First-principles data

According to r2SCAN meta-GGA, Ni2PdPt (Pmmm) has a maximum ρλ over the transport axes of 7.18 ×10⁻¹⁶ Ω m² and a transport spin polarisation of 21 %.
At the r2SCAN+rVV10 shifted to the HSE06 gap level, Ba2InSbO (P21/m, No. 11) shows a computed onset energy in excess of the band gap Eg of 0.16 eV, a direct-transition absorption onset at α = 10 × 10⁴ cm⁻¹ of 1.64 eV, an absorption coefficient at 589 nm from direct transitions of 23 per μm and an ideal solar conversion efficiency of a 0.5 micron thick PV cell without phonon-assisted absorption of 14.2 %.